When the point defect Cd_In in Bi2Te3-type In₂Te₃ (1 out of 14) is calculated with r2SCAN+D3(BJ), the density of states within about 0.4 eV of the Fermi energy is 0.325 states/eV per atom. We ran HSE06 hybrid DFT on TiNb2Ge [Cmcm] and found that its density of states within about 0.4 eV of the Fermi energy is 0.531 states/eV per atom and its alloy formation enthalpy from the Cmcm parent compounds Ti₃Ge and Nb₃Ge is 59.45 meV/atom. When Y₈Si₃Te₃Se [R-3m] is calculated with r2SCAN meta-GGA, the density of states within about 0.4 eV of the Fermi energy is 0.361 states/eV per atom. We ran r2SCAN meta-GGA on the point defect N_C (site 2 of 2) in Hf₄GaC₃ [P6₃/mmc] (1 out of 18) and found that its density of states within about 0.4 eV of the Fermi energy is 0.185 states/eV per atom. When Ti5Ge3 [P63/mcm] is calculated with HSEsol, the density of states within about 0.4 eV of the Fermi energy is 0.419 states/eV per atom. We ran r2SCAN meta-GGA on Ta₆CrAlC₄ [P-6m2] and found that its density of states within about 0.4 eV of the Fermi energy is 0.316 states/eV per atom. When the point defect Cd_Ga (9-fold site) in YPd₆Ga₄ [P-6m2] (1 out of 12) is calculated with DFT (PBEsol), the density of states within about 0.4 eV of the Fermi energy is 0.401 states/eV per atom. When HfPdSi [P2₁/m] is calculated with HISS, the density of states within about 0.4 eV of the Fermi energy is 0.186 states/eV per atom. When RuPtNi₂Al₄ [P4/mmm] is calculated with DFT (PBEsol), the density of states within about 0.4 eV of the Fermi energy is 0.388 states/eV per atom. We ran BEEF-vdW on the point defect v_Mo× (site 1 of 4) in TaMo₇ [P4/mmm] (32 atoms per supercell) and found that its density of states within about 0.4 eV of the Fermi energy is 0.663 states/eV per atom. When the point defect Ga_Sn (5-fold site) in Sr₂Rh₄Sn₃Sb [C222] (1 out of 9) is calculated with r2SCAN meta-GGA, the density of states within about 0.4 eV of the Fermi energy is 0.503 states/eV per atom. We ran r2SCAN meta-GGA on the point defect v_Cu× (next to 2 Cu, 4 Pt and 6 Zn) in Pt₂Cu₃Zn₃ [Pmmm] (32 atoms per supercell) and found that its density of states within about 0.4 eV of the Fermi energy is 0.284 states/eV per atom. We ran r2SCAN meta-GGA on the point defect Si_C× in SnSi₄C [Imm2] (30 atoms per supercell) and found that its density of states within about 0.4 eV of the Fermi energy is 0.097 states/eV per atom. We ran vdW-DF on ZrNi₃S₃ [R-3] and found that its density of states within about 0.4 eV of the Fermi energy is 0.750 states/eV per atom, its spin polarization near the Fermi level is -10.13 % and its largest atomic spin magnetic moment is 0.237 Bohr magnetons. We ran GFN1-xTB (tight binding) on the point defect N_C in Ge₂Si₅C [Amm2] (1 out of 4) and found that its density of states within about 0.4 eV of the Fermi energy is 0.272 states/eV per atom. When the point defect In_Bi in La₄GeBiTe₂ [P2/m] (1 out of 4) is calculated with DFT (PBEsol), the density of states within about 0.4 eV of the Fermi energy is 0.403 states/eV per atom. When SrIr₂B₂ [Fddd] is calculated with r2SCAN+SOC, the density of states within about 0.4 eV of the Fermi energy is 0.177 states/eV per atom. We ran HLE17 on Zr3C2 [R-3m] and found that its density of states within about 0.4 eV of the Fermi energy is 0.602 states/eV per atom. We ran DFT (PBEsol) on Pt substituting for Pd (next to 2 Au and 10 Pd) in Pd7Au [Fm-3m] (1 in 28) and found that its density of states within about 0.4 eV of the Fermi energy is 1.531 states/eV per atom. We ran HISS on Au2Cu8Si [C2/m] and found that its density of states within about 0.4 eV of the Fermi energy is 0.223 states/eV per atom. We ran HSE06 hybrid DFT on the point defect v_Sb× (site 1 of 2) in Y₄Sb₃S [Cmmm] (32 atoms per supercell) and found that its density of states within about 0.4 eV of the Fermi energy is 0.296 states/eV per atom. We ran HSE06 hybrid DFT on Cu5Al4 [I4/mmm] and found that its density of states within about 0.4 eV of the Fermi energy is 0.239 states/eV per atom. When ScCoCuSn [F-43m] is calculated with DFT-LDA (remark: doubtful: the cells may differ in a second way, such as a distortion that only some of them made, so their differences needn't come from the stated change), the density of states within about 0.4 eV of the Fermi energy is 0.734 states/eV per atom. When the point defect v_Rh× in RhCo₄Ga₅ [P4/mmm] (40 atoms per supercell) is calculated with r2SCAN meta-GGA, the density of states within about 0.4 eV of the Fermi energy is 0.450 states/eV per atom, the spin polarization near the Fermi level is 13.92 %, the total magnetic moment per cell is 8.077 Bohr magnetons and the largest atomic spin magnetic moment is 0.746 Bohr magnetons. We ran r2SCAN meta-GGA on the point defect Y_Cu× (12-fold site) in YCu₃Al₂ [Cmmm] (36 atoms per supercell) and found that its density of states within about 0.4 eV of the Fermi energy is 0.370 states/eV per atom. We ran DFT (PBEsol) on a neutral Ni-on-Se antisite in Ni3Bi2Se2 [I213] (28-atom cell) and found that its density of states within about 0.4 eV of the Fermi energy is 0.526 states/eV per atom. When the point defect v_Al× (8-fold site) in RhAl₃ [P4₂/mnm] (32 atoms per supercell) is calculated with DFT (PBEsol), the density of states within about 0.4 eV of the Fermi energy is 0.300 states/eV per atom. When Zr₂Pt₃NiSi₄ [P-4m2] is calculated with HSE06 hybrid DFT, the density of states within about 0.4 eV of the Fermi energy is 0.241 states/eV per atom. We ran r2SCAN+SOC on CaAuAl [P4/nmm] and found that its density of states within about 0.4 eV of the Fermi energy is 0.436 states/eV per atom. We ran r2SCAN meta-GGA on Ca₅AuSi₂ [Fmmm] and found that its density of states within about 0.4 eV of the Fermi energy is 0.538 states/eV per atom. When Cu₂SiSe₄ [I-42m] is calculated with vdW-DF3-opt1, the density of states within about 0.4 eV of the Fermi energy is 0.682 states/eV per atom. We ran r2SCAN-L on Li2MgIn [Fm-3m] and found that its density of states within about 0.4 eV of the Fermi energy is 0.296 states/eV per atom.